Simulation summary

| Crystal | Case | Functional | Remark | ΔETS (vs. separated reactants) [eV] | Transition-state destabilization by the inhibitor (positive if raised), inhibited minus uninhibited surface at their respective best sites [eV] |
|---|---|---|---|---|---|
| bare Cu(111) | reaction Co(CO)3(NO) → Co(CO)2(NO)* + CO* at a full inhibitor layer of butanethiol (bound by BuSH → C4H9S* + ½ H2; 6.1 per nm²), less one molecule per cell,, 1.48 nm² cell | rev-vdW-DF2//r2SCAN+rVV10 | not checked against measurements; the inhibitors move aside, over an unknown barrier; the top may be a constrained point on the way into the layer | 1.26 | 1.68 |
| pristine Ru(0001) | reaction Ru(tmm)(CO)3 → Ru(tmm)(CO)2* + CO* (Ru(tmm)(CO)3 = tricarbonyl(trimethylenemethane)ruthenium) at a full inhibitor layer of butyltrihydroxysilane (bound by Si(nBu)(OH)3 → SiC4H11O3* + ½ H2; 5.1 per nm²), less one molecule per cell,, in-plane cell area 1.57 nm² | rev-vdW-DF2//r2SCAN+rVV10 | not checked against measurements; the reference layer relaxed to a lower form; the top may be a constrained point on the way into the layer | 0.49 | 3.82 |